Calculated properties

r²SCAN predicts that HgSnSTe (C2/m) has an E_form of -0.18 eV atom⁻¹.
WC gives Mo2RuAl (Immm) an E_form of -0.28 eV atom⁻¹.
GGA-PBEsol gives ZrVWSi6 (Fmm2) an E_form of -0.43 eV atom⁻¹.
vdW-DF-cx predicts that TiZr3SSe7 (P3m1) has an E_form of -1.41 eV atom⁻¹.
RPA@PBEsol predicts that RuPdNi2 (P4/mmm) (remark: doubtful: it includes the strain energy of another functional's geometry) has an E_form of 0.21 eV atom⁻¹.
PET-OMat-S (machine-learned potential) predicts that Zr2TiCu2In3 (Amm2) has an E_form of -0.21 eV atom⁻¹.
PET-MAD-S 1.6 (machine-learned potential) predicts that Al4N3P (P-43m) has an E_form of -1.13 eV atom⁻¹.
r²SCAN gives Ti2MoAu (P4/mmm) an E_form of -0.38 eV atom⁻¹.
GGA-PBEsol gives YRhAuAg (Pmmm) an E_form of -0.56 eV atom⁻¹.
HSE06 gives CaTi2O4-type MgAl2O4 an E_form of -3.00 eV atom⁻¹. In the lab, MgAl2O4 (spinel, Fd-3m) shows a formation enthalpy of -549.5 kcal/mol (298.15 K, activity-corrected Al-Mg melt equilibrium).
GGA-PBEsol gives Sn3Ge8Si (P3m1) an E_form of 0.08 eV atom⁻¹.
HSE06 predicts that LaNi (R-3m) has an E_form of -0.26 eV atom⁻¹. In experiments on LaNi (Cmcm), the formation enthalpy is -49.6 kJ/mol (298 K, high temperature calorimetry).